{"formula": "monoclinic Ge1 O6 Si2", "sg": "C2, monoclinic", "case": "-1.5% strain applied along the [100] axis", "xc": "GLLB-SC", "mean electron effective mass [m_e]": 0.60}